the aqueous oxidation of the Si-Si bond of Si(SiH3)(OH)2-SiH3 (a cluster model of silicon) by HO2⁻, 1 further explicit water, etchant at 1 mol/L, an alternative to the lowest path found, multistep oxidation by PBE0-D3(BJ)/SMD//B3LYP-D4 (remark: this method missed its lab check; with so few waters the barrier may be far off) → maximum Gibbs energy rise from the reactants or any minimum to a later transition state at 25 °C 34.2 kJ mol⁻¹
water attack on cluster-modeled SiBN (SiF$_3$-NHBH$_2$) with Si-N bond rupture in aqueous solution, 3 further explicit waters, in pure water, associative path by r2SCAN-D4/SMD//B3LYP-D4 (remark: this method missed its lab check; no saddle was found, so a constrained structure stands in for it; in ωB97M-V/SMD it lies below a neighboring minimum, so is no barrier from that side) → first transition-state free energy referenced to the reactants at infinite separation (silicon–oxygen bond formation, 25 °C) 19.2 kJ mol⁻¹
W(CH$_3$)$_6$* → W(CH$_3$)$_5$* + CH$_3$* step on Si-terminated tetragonal-phase WSi$_2$(112) at an I pre-coverage of 4.8 nm⁻², 1.24 nm² cell by harmonic transition-state theory on RPBE//rev-vdW-DF2 (remark: the barrier may be too high, as the path starts above the reactants' lowest state; the surface itself rearranges; the layer rearranges into a higher form than its reference, and a lower one may exist; the path may rise further; only an estimate, as no saddle converged; may be too fast, as any rise to the separated fragments isn't counted; the reactant is unbound in this method, so this means little) → log10 of the forward rate coefficient in s⁻¹ at 200 °C -9.3, log10 of the forward rate coefficient in s⁻¹ at 300 °C -5.6, log10 of the forward rate coefficient in s⁻¹ at 400 °C -3.0
rock-salt PbSe [Fm-3m], Si on Pb's site by r2SCAN+rVV10 with HSE06 band edges (remark: spin-orbit coupling matters here, and is left out; this method missed its lab check) → (2+/0) charge transition level above the VBM 0.43 eV, (2+/0) charge transition level below the CBM 0.29 eV
magnesium oxide (MgO), N-on-O substitution adjacent to a Ga-on-Mg substitution, charge 0, C4v symmetry, local vibrational mode: the only one, mainly a stretch of Ga-N by HSE06 at r2SCAN's lattice (remark: its lab check passed, but had no case like this; may lie within the host's longitudinal optical band) → harmonic wavenumber 723 cm⁻¹
cubic C [No. 227], N at a substitutional site adjacent to Al at a substitutional site, charge -2, Cs symmetry by PBEsol at r2SCAN's lattice → average distance between the defect N and its 2 neighbouring C atoms in a supercell of 96 lattice sites sampled at a single k-point 1.355 Å
the reaction Si3H8* + F* → SiH3SiH2SiH2* + HF* on Si-terminated MnP-type RhSi(011) (axes b < a < c) precovered with 10.1 F per nm², 1.58 nm² cell by harmonic transition-state theory on r2SCAN+rVV10//rev-vdW-DF2 (remark: the same calculation in rev-vdW-DF2 missed its lab check on clean surfaces' barriers; the surface itself rearranges; the layer rearranges into a lower form than its reference; the layer has a lower arrangement that the search missed; may include a further rebuilding of the surface; only an estimate, as no saddle converged) → log10(k$_f$/s⁻¹) at 200 °C, per site at unit coverages -12.9, log10(k$_f$/s⁻¹) at 300 °C, per site at unit coverages -8.1, log10(k$_f$/s⁻¹) at 400 °C, per site at unit coverages -4.7
reaction Al(N(CH$_3$)$_2$)2* + ZrI$_4$* → Al(N(CH$_3$)$_2$)2I* + ZrI$_3$* on Al-terminated D023-ZrAl$_3$(110) by harmonic transition-state theory on r2SCAN+rVV10//rev-vdW-DF2 (remark: the same calculation in rev-vdW-DF2 missed its lab check on barriers) → log10(k$_f$/s⁻¹) at 200 °C, per site at unit coverages 6.3, log10(k$_f$/s⁻¹) at 300 °C, per site at unit coverages 7.4, log10(k$_f$/s⁻¹) at 400 °C, per site at unit coverages 8.1, log10(k$_{rev}$/s⁻¹) at 300 °C, per site at unit coverages 9.1
amorphous Si$_{52}$N$_{56}$H$_{16}$ (a model of Si-rich SiN:H at 13 at.% H concentration), reaction Si-H + HBr → Si-Br + H2 of one molecule with one Si-H bond, at one 1.48 Å bond picked for a low transition state, with the attacked Si bonded to 1 H and 3 N, and the leaving H to 1 Si, at the transition state by r2SCAN+rVV10 (remark: the glass is a bond-switching model) → imaginary wavenumber ν̃‡ with the spectator glass atoms fixed 181 cm⁻¹, Si(attacked)–H(leaving) distance 1.79 Å, distance of the molecule's bromine atom from the attacked silicon atom 2.80 Å, interatomic distance between the reacting molecule's Br and the migrating H 2.09 Å, distance of the transferred hydrogen atom from the leaving hydrogen atom 0.82 Å
gallium arsenide (GaAs), antisite Ga on the As sublattice adjacent to antisite As on the Ga sublattice, charge +1, spin 1/2, about Cs symmetry, nucleus: As with 4 Ga at 2.45 to 2.46 Å, 3.97 Å from the atom with the most spin, mean of 2 alike by DFT-HSE06 (remark: probably depends on the cell's size; sensitive to the k-mesh; the isotropic part lacks core polarization; in a test radical the isotropic part was over 25% off the all-electron value) → ⁷⁵As hyperfine principal component A$_1$ (ordered by increasing magnitude) -2.82 MHz, intermediate-magnitude principal value of the ⁷⁵As hyperfine tensor -5.17 MHz, arsenic-75 hyperfine tensor eigenvalue with the largest absolute value 22.2 MHz
CH$_3$ on the CO-modified RuAl(100) slab (aluminum termination, initial CO surface density 11.2 per nm²), 1.07 nm² cell by rev-vdW-DF2 (remark: the layer rearranges into a higher form than its reference, and a lower one may exist) → shortest adsorbate-to-substrate C–Al bond distance 2.01 Å, longest C-H bond length in the adsorbate 1.10 Å
amorphous phase of In-Ga-Zn-O with 1:4:1 cation stoichiometry, 11 O atoms (those within 4 Å of the defect) at interstitial H (charge -1; as H on metal; nearest metals Ga at 1.8 Å, In at 1.9 Å, Ga at 2.8 Å, Ga at 3.0 Å and Zn at 3.2 Å) by DFT-r2SCAN (remark: not checked against measurements; a learned potential made the glass; usually not the lowest form at this charge; without the cell's charged background, about 0.2 eV higher per unit of positive charge) → mean initial-state ΔE$_B$(O 1s) relative to the same atoms with no defect -0.24 eV
InGaZnO$_4$ (amorphous, surface OH: 6.9 nm⁻²), band of the O-H stretch of hydrogen-bonded OH bonded to In and Zn (one mode per cell) at the reacting site after the step O-H* + O-AlMe2* → (O)2AlMe* + CH4 (earlier: AlMe3 monomer binds at O-H and loses Me as CH4), 1.2 nm² cell by r2SCAN+rVV10 (remark: one small patch, and a learned potential made the glass; noisy force constants; the product may have lower forms) → Cartesian harmonic force constant k coupling the two atoms along their bond 46.4 eV/Å²
Cl/Ge(100)-(2×1) (1 ML, one Cl per dimer atom), Ru atom (in O4Ru; bonded to 4 O) of reacted RuO4 (inserted into a surface bond), coverage 0.78 per nm² by r2SCAN ΔSCF on r2SCAN+rVV10 geometries (remark: not checked against measurements; other products may be lower; less sure, as electrons probably drifted into a level that the hole pulls down; less sure for a transition metal in a compound) → ΔE$_B$(Ru 3d5/2) relative to Ru bound to 4 O in RuO$_4$(g) -7.31 eV, final-state term of ΔBE(Ru 3d5/2) vs. gas-phase RuO$_4$ (reference Ru bonded to 4 O) -3.12 eV
wurtzite GaN [P63mc], Ru on Ga's site, charge 0, spin 1/2, about Cs symmetry, nucleus: Ru with 4 N at 2.00 to 2.04 Å, part of the defect and with the most spin by r2SCAN on HSE06 geometries (remark: transition-metal guests' couplings missed their lab check; the orbital term is left out, and may be large) → isotropic hyperfine coupling constant a$_{iso}$ for ruthenium-101 69.0 MHz, axial HFC constant b for Ru-101 (A$_{parallel}$ = a + 2b) 21.9 MHz
gaseous SiF(OH)3, name: fluorotrihydroxysilane by G0W0@ωB97X-D3(BJ)//ωB97X-D3(BJ) → binding energy of occupied level 1, counted from the highest, with levels of like energy grouped 12.6 eV, binding energy of occupied level 2, counted from the highest, with levels of like energy grouped 13.0 eV, binding energy of occupied level 3, counted from the highest, with levels of like energy grouped 13.5 eV, binding energy of occupied level 4, counted from the highest, with levels of like energy grouped 14.1 eV, binding energy of occupied level 5, counted from the highest, with levels of like energy grouped 14.7 eV, binding energy of occupied level 6, counted from the highest, with levels of like energy grouped 15.8 eV